Simulation summary

Compound  Symmetry  Functional  Colour CIELAB (L*)  Colour CIELAB (a*)  Colour CIELAB (b*)  Colour CIELAB (C*)
BiSnSe  R3m, no. 160  r2SCAN+rVV10  77  0.00  -2  2
Nb5VRu2  I4/mmm, no. 139  DFT-r2SCAN  86  -1  5  5